According to r2SCAN+SOC, conduction-band electrons in C₇H₇MgNO₆ (C2/c, #15) has a S at carrier concentration 1e+18 cm⁻³ and T = 600 K of -761 μV/K, a S at carrier concentration 1e+19 cm⁻³ and T = 600 K of -562 μV/K, a S at carrier concentration 1e+20 cm⁻³ and T = 600 K of -365 μV/K and a S at carrier concentration 1e+21 cm⁻³ and T = 600 K of -171 μV/K.
According to r2SCAN+SOC, p-type conduction in tetragonal LaVO₄ (I4₁/amd, #141) has a S at carrier concentration 1e+18 cm⁻³ and T = 600 K of 830 μV/K, a S at carrier concentration 1e+19 cm⁻³ and T = 600 K of 632 μV/K, a S at carrier concentration 1e+20 cm⁻³ and T = 600 K of 434 μV/K and a S at carrier concentration 1e+21 cm⁻³ and T = 600 K of 238 μV/K.
At the r2SCAN+SOC level, p-type conduction in Cu₂HfSe₃ (C2/m, #12) (remark: The undoped crystal's own electrons and holes change the coefficient by 10 μV/K or more up to 10¹⁸ per cm³ at 600 K and up to 10¹⁹ at 900 K, and the second set's often at heavier doping and lower temperature too. Those values, of which some even have their sign reversed, hang on the gap, and on giving electrons and holes the same relaxation time. r2SCAN usually makes a gap too narrow. HSE06 gives these bands a gap of 1.21 eV) shows a S at carrier concentration 1e+18 cm⁻³ and T = 600 K of 624 μV/K, a S at carrier concentration 1e+19 cm⁻³ and T = 600 K of 469 μV/K, a S at carrier concentration 1e+20 cm⁻³ and T = 600 K of 280 μV/K and a S at carrier concentration 1e+21 cm⁻³ and T = 600 K of 123 μV/K.
According to r2SCAN+SOC, p-type conduction in Pt₂CdZn (P4/mmm, #123) (remark: The undoped crystal's own electrons and holes change the coefficient by 10 μV/K or more up to 10²¹ per cm³ at 300 K, up to 10²¹ at 600 K and up to 10²¹ at 900 K, and the second set's often at heavier doping and lower temperature too. Those values hang on the overlap, and on giving electrons and holes the same relaxation time) has a S at carrier concentration 1e+18 cm⁻³ and T = 600 K of 0 μV/K, a S at carrier concentration 1e+19 cm⁻³ and T = 600 K of 0 μV/K, a S at carrier concentration 1e+20 cm⁻³ and T = 600 K of 0 μV/K and a S at carrier concentration 1e+21 cm⁻³ and T = 600 K of 1 μV/K.
According to HSE06+SOC, p-type conduction in CuAlGeSe₄ (I4̄, #82) has a S at carrier concentration 1e+18 cm⁻³ and T = 600 K of 685 μV/K, a S at carrier concentration 1e+19 cm⁻³ and T = 600 K of 488 μV/K, a S at carrier concentration 1e+20 cm⁻³ and T = 600 K of 300 μV/K and a S at carrier concentration 1e+21 cm⁻³ and T = 600 K of 140 μV/K.
According to r2SCAN+SOC, holes in YRhGe2 (Immm) (remark: The undoped crystal's own electrons and holes change the coefficient by 10 μV/K or more up to 10²¹ per cm³ at 300 K, up to 10²¹ at 600 K and up to 10²¹ at 900 K, and the second set's often at heavier doping and lower temperature too. Those values, of which some even have their sign reversed, hang on the overlap, and on giving electrons and holes the same relaxation time) has a S at carrier concentration 1e+18 cm⁻³ and T = 600 K of -5 μV/K, a S at carrier concentration 1e+19 cm⁻³ and T = 600 K of -5 μV/K, a S at carrier concentration 1e+20 cm⁻³ and T = 600 K of -5 μV/K and a S at carrier concentration 1e+21 cm⁻³ and T = 600 K of -3 μV/K.
At the HSE06+SOC level, p-type conduction in γ-P₃N₅ shows a S at carrier concentration 1e+18 cm⁻³ and T = 600 K of 725 μV/K, a S at carrier concentration 1e+19 cm⁻³ and T = 600 K of 526 μV/K, a S at carrier concentration 1e+20 cm⁻³ and T = 600 K of 329 μV/K and a S at carrier concentration 1e+21 cm⁻³ and T = 600 K of 140 μV/K.
At the HSE06+SOC level, p-type conduction in Hg₃AsS₄Cl (P6₃mc, #186) shows a S at carrier concentration 1e+18 cm⁻³ and T = 600 K of 708 μV/K, a S at carrier concentration 1e+19 cm⁻³ and T = 600 K of 509 μV/K, a S at carrier concentration 1e+20 cm⁻³ and T = 600 K of 310 μV/K and a S at carrier concentration 1e+21 cm⁻³ and T = 600 K of 107 μV/K.
At the r2SCAN+SOC level, conduction-band electrons in CsSH (I4/m, #87) shows a S at carrier concentration 1e+18 cm⁻³ and T = 600 K of -544 μV/K, a S at carrier concentration 1e+19 cm⁻³ and T = 600 K of -348 μV/K, a S at carrier concentration 1e+20 cm⁻³ and T = 600 K of -170 μV/K and a S at carrier concentration 1e+21 cm⁻³ and T = 600 K of -66 μV/K.
According to r2SCAN+SOC, conduction-band electrons in Zn₄P₆N₁₂Se (I4̄3m, #217) has a S at carrier concentration 1e+18 cm⁻³ and T = 600 K of -559 μV/K, a S at carrier concentration 1e+19 cm⁻³ and T = 600 K of -362 μV/K, a S at carrier concentration 1e+20 cm⁻³ and T = 600 K of -180 μV/K and a S at carrier concentration 1e+21 cm⁻³ and T = 600 K of -90 μV/K.
At the HSE06+SOC level, p-type conduction in spinel HgAl₂Se₄ shows a S at carrier concentration 1e+18 cm⁻³ and T = 600 K of 692 μV/K, a S at carrier concentration 1e+19 cm⁻³ and T = 600 K of 494 μV/K, a S at carrier concentration 1e+20 cm⁻³ and T = 600 K of 299 μV/K and a S at carrier concentration 1e+21 cm⁻³ and T = 600 K of 117 μV/K.
At the HSE06+SOC level, electrons in BaAl4O7 (C2/c) shows a S at carrier concentration 1e+18 cm⁻³ and T = 600 K of -474 μV/K, a S at carrier concentration 1e+19 cm⁻³ and T = 600 K of -279 μV/K and a S at carrier concentration 1e+20 cm⁻³ and T = 600 K of -110 μV/K.
At the HSE06+SOC level, p-type conduction in Sc₂(SO₄)₃ (R3̄c, #167) shows a S at carrier concentration 1e+18 cm⁻³ and T = 600 K of 741 μV/K, a S at carrier concentration 1e+19 cm⁻³ and T = 600 K of 542 μV/K, a S at carrier concentration 1e+20 cm⁻³ and T = 600 K of 346 μV/K and a S at carrier concentration 1e+21 cm⁻³ and T = 600 K of 166 μV/K.
At the HSE06+SOC level, p-type conduction in TlBS₂ (R3̄m, #166) shows a S at carrier concentration 1e+18 cm⁻³ and T = 600 K of 766 μV/K, a S at carrier concentration 1e+19 cm⁻³ and T = 600 K of 567 μV/K, a S at carrier concentration 1e+20 cm⁻³ and T = 600 K of 369 μV/K and a S at carrier concentration 1e+21 cm⁻³ and T = 600 K of 172 μV/K.
At the r2SCAN+SOC level, conduction-band electrons in MgInF₃ (C2/m, #12) shows a S at carrier concentration 1e+18 cm⁻³ and T = 600 K of -680 μV/K, a S at carrier concentration 1e+19 cm⁻³ and T = 600 K of -482 μV/K, a S at carrier concentration 1e+20 cm⁻³ and T = 600 K of -287 μV/K and a S at carrier concentration 1e+21 cm⁻³ and T = 600 K of -109 μV/K.
At the r2SCAN+SOC level, conduction-band electrons in Sr₆SeS₅ (C2/m, #12) shows a S at carrier concentration 1e+18 cm⁻³ and T = 600 K of -586 μV/K, a S at carrier concentration 1e+19 cm⁻³ and T = 600 K of -388 μV/K, a S at carrier concentration 1e+20 cm⁻³ and T = 600 K of -199 μV/K and a S at carrier concentration 1e+21 cm⁻³ and T = 600 K of -57 μV/K.
At the r2SCAN+SOC level, holes in rock-salt YAs (Fm-3m) (remark: The undoped crystal's own electrons and holes change the coefficient by 10 μV/K or more up to 10²⁰ per cm³ at 300 K, up to 10²⁰ at 600 K and up to 10²¹ at 900 K, and the second set's often at heavier doping and lower temperature too. Those values, of which some even have their sign reversed, hang on the overlap, and on giving electrons and holes the same relaxation time. r2SCAN can close a real gap. HSE06 gives these bands no gap) shows a S at carrier concentration 1e+18 cm⁻³ and T = 600 K of -18 μV/K, a S at carrier concentration 1e+19 cm⁻³ and T = 600 K of -17 μV/K, a S at carrier concentration 1e+20 cm⁻³ and T = 600 K of -14 μV/K and a S at carrier concentration 1e+21 cm⁻³ and T = 600 K of 32 μV/K.
According to r2SCAN+SOC, conduction-band electrons in NaPd₃Si₂ (Imm2, #44) (remark: The undoped crystal's own electrons and holes change the coefficient by 10 μV/K or more up to 10²¹ per cm³ at 300 K, up to 10²¹ at 600 K and up to 10²¹ at 900 K, and the second set's often at heavier doping and lower temperature too. Those values hang on the overlap, and on giving electrons and holes the same relaxation time. HSE06 gives these bands no gap) has a S at carrier concentration 1e+18 cm⁻³ and T = 600 K of -14 μV/K, a S at carrier concentration 1e+19 cm⁻³ and T = 600 K of -14 μV/K, a S at carrier concentration 1e+20 cm⁻³ and T = 600 K of -14 μV/K and a S at carrier concentration 1e+21 cm⁻³ and T = 600 K of -11 μV/K.
According to r2SCAN+SOC, conduction-band electrons in walstromite (BaCa₂Si₃O₉) has a S at carrier concentration 1e+18 cm⁻³ and T = 600 K of -482 μV/K, a S at carrier concentration 1e+19 cm⁻³ and T = 600 K of -287 μV/K and a S at carrier concentration 1e+20 cm⁻³ and T = 600 K of -116 μV/K.
According to r2SCAN+SOC, holes in BaCa4Se5 (C2/m) has a S at carrier concentration 1e+18 cm⁻³ and T = 600 K of 591 μV/K, a S at carrier concentration 1e+19 cm⁻³ and T = 600 K of 394 μV/K, a S at carrier concentration 1e+20 cm⁻³ and T = 600 K of 205 μV/K and a S at carrier concentration 1e+21 cm⁻³ and T = 600 K of 67 μV/K.
According to r2SCAN+SOC, electrons in LaTeCl (P4/nmm) (remark: The undoped crystal's own electrons and holes change the coefficient by 10 μV/K or more up to 10¹⁸ per cm³ at 900 K, and the second set's often at heavier doping and lower temperature too. Those values hang on the gap, and on giving electrons and holes the same relaxation time. r2SCAN usually makes a gap too narrow. HSE06 gives these bands a gap of 0.89 eV) has a S at carrier concentration 1e+18 cm⁻³ and T = 600 K of -484 μV/K, a S at carrier concentration 1e+19 cm⁻³ and T = 600 K of -291 μV/K and a S at carrier concentration 1e+20 cm⁻³ and T = 600 K of -118 μV/K.
According to HSE06+SOC, conduction-band electrons in Zn(IO₃)₂ (P2₁, #4) has a S at carrier concentration 1e+18 cm⁻³ and T = 600 K of -730 μV/K, a S at carrier concentration 1e+19 cm⁻³ and T = 600 K of -531 μV/K, a S at carrier concentration 1e+20 cm⁻³ and T = 600 K of -333 μV/K and a S at carrier concentration 1e+21 cm⁻³ and T = 600 K of -137 μV/K.
According to HSE06+SOC, p-type conduction in HfSn(PO₄)₂ (C2/m, #12) has a S at carrier concentration 1e+18 cm⁻³ and T = 600 K of 722 μV/K, a S at carrier concentration 1e+19 cm⁻³ and T = 600 K of 524 μV/K, a S at carrier concentration 1e+20 cm⁻³ and T = 600 K of 328 μV/K and a S at carrier concentration 1e+21 cm⁻³ and T = 600 K of 144 μV/K.
At the r2SCAN+SOC level, p-type conduction in KAg₂SbS₄ (I4̄2m, #121) (remark: The undoped crystal's own electrons and holes change the coefficient by 10 μV/K or more up to 10¹⁹ per cm³ at 900 K, and the second set's often at heavier doping and lower temperature too. Those values hang on the gap, and on giving electrons and holes the same relaxation time. r2SCAN usually makes a gap too narrow. HSE06 gives these bands a gap of 1.28 eV) shows a S at carrier concentration 1e+18 cm⁻³ and T = 600 K of 516 μV/K, a S at carrier concentration 1e+19 cm⁻³ and T = 600 K of 329 μV/K, a S at carrier concentration 1e+20 cm⁻³ and T = 600 K of 155 μV/K and a S at carrier concentration 1e+21 cm⁻³ and T = 600 K of 86 μV/K.
At the HSE06+SOC level, conduction-band electrons in cubic Rb₂SnBr₆ shows a S at carrier concentration 1e+18 cm⁻³ and T = 600 K of -443 μV/K, a S at carrier concentration 1e+19 cm⁻³ and T = 600 K of -250 μV/K and a S at carrier concentration 1e+20 cm⁻³ and T = 600 K of -93 μV/K.
At the r2SCAN+SOC level, electrons in CuScTe2 (C2/m) (remark: The undoped crystal's own electrons and holes change the coefficient by 10 μV/K or more up to 10¹⁹ per cm³ at 300 K, up to 10²⁰ at 600 K and up to 10²⁰ at 900 K, and the second set's often at heavier doping and lower temperature too. Those values, of which some even have their sign reversed, hang on the gap, and on giving electrons and holes the same relaxation time. r2SCAN usually makes a gap too narrow. HSE06 gives these bands a gap of 0.48 eV) shows a S at carrier concentration 1e+18 cm⁻³ and T = 600 K of 46 μV/K, a S at carrier concentration 1e+19 cm⁻³ and T = 600 K of -19 μV/K, a S at carrier concentration 1e+20 cm⁻³ and T = 600 K of -232 μV/K and a S at carrier concentration 1e+21 cm⁻³ and T = 600 K of -122 μV/K.
According to HSE06+SOC, conduction-band electrons in Ca₄MgAl₂Si₃O₁₄ (P1, #1) has a S at carrier concentration 1e+18 cm⁻³ and T = 600 K of -486 μV/K, a S at carrier concentration 1e+19 cm⁻³ and T = 600 K of -291 μV/K and a S at carrier concentration 1e+20 cm⁻³ and T = 600 K of -119 μV/K.
At the r2SCAN+SOC level, conduction-band electrons in Zn₂(HPO₃)₂·5H₂O (P1̄, #2) shows a S at carrier concentration 1e+18 cm⁻³ and T = 600 K of -600 μV/K, a S at carrier concentration 1e+19 cm⁻³ and T = 600 K of -402 μV/K, a S at carrier concentration 1e+20 cm⁻³ and T = 600 K of -213 μV/K and a S at carrier concentration 1e+21 cm⁻³ and T = 600 K of -56 μV/K.
According to HSE06+SOC, conduction-band electrons in Ag₂S (Cmcm, #63) has a S at carrier concentration 1e+18 cm⁻³ and T = 600 K of -503 μV/K, a S at carrier concentration 1e+19 cm⁻³ and T = 600 K of -308 μV/K, a S at carrier concentration 1e+20 cm⁻³ and T = 600 K of -143 μV/K and a S at carrier concentration 1e+21 cm⁻³ and T = 600 K of -73 μV/K.
According to r2SCAN+SOC, holes in BiRhTeO6 (P-31c) (remark: The undoped crystal's own electrons and holes change the coefficient by 10 μV/K or more up to 10¹⁸ per cm³ at 900 K, and the second set's often at heavier doping and lower temperature too. Those values hang on the gap, and on giving electrons and holes the same relaxation time. r2SCAN usually makes a gap too narrow. HSE06 gives these bands a gap of 2.36 eV) has a S at carrier concentration 1e+18 cm⁻³ and T = 600 K of 729 μV/K, a S at carrier concentration 1e+19 cm⁻³ and T = 600 K of 530 μV/K, a S at carrier concentration 1e+20 cm⁻³ and T = 600 K of 333 μV/K and a S at carrier concentration 1e+21 cm⁻³ and T = 600 K of 144 μV/K.
According to r2SCAN+SOC, electrons in Ca2MgO3 (Immm) has a S at carrier concentration 1e+18 cm⁻³ and T = 600 K of -590 μV/K, a S at carrier concentration 1e+19 cm⁻³ and T = 600 K of -394 μV/K, a S at carrier concentration 1e+20 cm⁻³ and T = 600 K of -217 μV/K and a S at carrier concentration 1e+21 cm⁻³ and T = 600 K of -90 μV/K.
According to HSE06+SOC, conduction-band electrons in Li₃NbO₄ (P2/c, #13) has a S at carrier concentration 1e+18 cm⁻³ and T = 600 K of -737 μV/K, a S at carrier concentration 1e+19 cm⁻³ and T = 600 K of -539 μV/K, a S at carrier concentration 1e+20 cm⁻³ and T = 600 K of -345 μV/K and a S at carrier concentration 1e+21 cm⁻³ and T = 600 K of -170 μV/K.